{"formula": "LaPd6Ag", "sg": "P4/mmm", "case": "interstitial B", "xc": "r²SCAN", "B binding energy (one added atom) [eV]": 1.84, "effective volume of one added boron atom [Å3]": 7.4, "ΔM_tot of the cell on adding one B atom [μ_B]": 0.00}